Simulation summary

(0001) slab in vacuum with 3 cation layers cleaved from bulk wurtzite AlN (space group P6_3mc), (2×2) surface cell, OH⁻ on the positive face and H⁺ on the negative face, 3 of each added per 33 Å²; r2SCAN+rVV10 (remark: not checked against measurements); polar displacement in the film's middle as a share of the bulk's (along the bulk's direction): 121 %; polar displacement of the cations relative to the anions in the film's middle (in-plane magnitude): 0.034 Å; polar displacement of the cations relative to the anions in the film's middle (toward the positive face): 0.713 Å